| Crystal | Functional | Remark | 200 °C forward rate constant, log10(k/s⁻¹) | 300 °C forward rate constant, log10(k/s⁻¹) | 400 °C forward rate constant, log10(k/s⁻¹) | log10 of the reverse reaction rate per site in s⁻¹ at unit coverages and 300 °C |
|---|---|---|---|---|---|---|
| the reaction HfH* → Hf* + H* on Hf/N-terminated HfN(100) | harmonic transition-state theory on rev-vdW-DF2 | this method missed its lab check on barriers; the program warned about an electronic state | 3.6 | 5.3 | 6.5 | 10.7 |